| Formula | Case | Method | Result |
|---|---|---|---|
| gaseous InH2(AsH3) | name: (arsine)dihydridoindium | ωB97M-V without VV10//ωB97X-D3(BJ) | dipole moment μ 3.15 D |
| gaseous YCp2(OMe) | - | PBE0-D3(BJ) | μ 0.09 D; HOMO level -6.21 eV; calculated HOMO–LUMO gap 5.00 eV; ZPE correction to the electronic energy 546.3 kJ/mol; S°(298 K) 507 J/(mol K); harmonic ν̃ of the most intense IR band 1211 cm-1 |
| gaseous Sn(OMe)4 | - | PBE0-D3(BJ) | μ 0.05 D; HOMO level -7.98 eV; calculated HOMO–LUMO gap 6.52 eV; ZPE correction to the electronic energy 436.4 kJ/mol; S°(298 K) 518 J/(mol K); harmonic ν̃ of the most intense IR band 1099 cm-1 |
| an isolated pair of neutral Ne and Cr atoms | lowest electronic state found, positive if the Cr end is positive | scalar-relativistic r²SCAN | μ at 0.9 Å separation -2.53 D; μ at 1 Å separation -2.53 D; μ at 1.1 Å separation -2.31 D; μ at 1.2 Å separation -2.05 D; μ at 1.3 Å separation -1.90 D; μ at 1.4 Å separation -1.89 D |
| gaseous MgC17H33NO3, the monomer of Mg2(thd)2(dmamp)2 | from the crystal with space group P-1, 1 formula unit per primitive cell | rev-vdW-DF2 | μ 4.81 D |
| gaseous NiBr | - | PBE0-D3(BJ) | μ 4.56 D; HOMO level -6.71 eV; calculated HOMO–LUMO gap 3.74 eV; ZPE correction to the electronic energy 1.9 kJ/mol; S°(298 K) 253 J/(mol K); harmonic ν̃ of the most intense IR band 322 cm-1 |
| gaseous HNC | name: hydrogen isocyanide | ωB97M-V without VV10//ωB97X-D3(BJ) | dipole moment μ 3.05 D; rotationally averaged electronic polarisability in the static limit 2.73 Å^3 |
| gaseous CH2 | name: methylene | ωB97M-V without VV10//ωB97X-D3(BJ) | dipole moment μ 0.63 D |
| isolated neutral As–Br atom pair | μ < 0 if Br is δ−, lowest-energy electronic solution found | scalar-relativistic r²SCAN | μ at 2 Å separation 0.38 D; μ at 2.2 Å separation -0.51 D |
| isolated neutral H–I atom pair | μ < 0 if I is δ−, lowest-energy electronic solution found | scalar-relativistic r²SCAN | μ at 0.6 Å separation -0.57 D; μ at 0.7 Å separation -0.72 D; μ at 0.8 Å separation -0.75 D; μ at 0.9 Å separation -0.71 D; μ at 1 Å separation -0.65 D; μ at 1.1 Å separation -0.59 D |
| gaseous AlF3(NHMe2) | name: (dimethylamine)trifluoroaluminium | ωB97M-V without VV10//ωB97X-D3(BJ) | dipole moment μ 6.43 D |
| gaseous RuF5 | - | ωB97X-D3(BJ) | μ 0.68 D |